crystal & space group & case & method & change in volume [%] \\
\hline
TlAsGe2N4 & I-4 & at 2 GPa & GGA-PBEsol & -1.767 \\